Calculated properties

[r2SCAN] AgBiGe2S6 (C2/c, no. 15): hole mass (at 6° from the normal to the bc plane) = 0.54 m_e, hole mass (along b) = 1.1 m_e, hole mass (at 6° from c) = 2.0 m_e
[r2SCAN] K2SrP2O7 (P2_1/c, no. 14): mean Bader basin volume (K) = 19.8 Å³, mean Bader basin volume (Sr) = 17.4 Å³, mean Bader basin volume (P) = 2.9 Å³, mean Bader basin volume (O) = 17.4 Å³
[r2SCAN] Ba2Rh3AuSn4 (P-4m2, no. 115): width of hyperbolic range = 0.00 eV, mean interband ε2 from 800 to 2500 nm = 35
[r2SCAN] Y2Co5Si4 (Fmmm, no. 69): field gradient Vzz (Y) = 3.82 ×10²¹ V/m², field gradient's asymmetry (Y) = 0.37, field gradient Vzz (Si) = 4.45 ×10²¹ V/m², field gradient's asymmetry (Si) = 0.96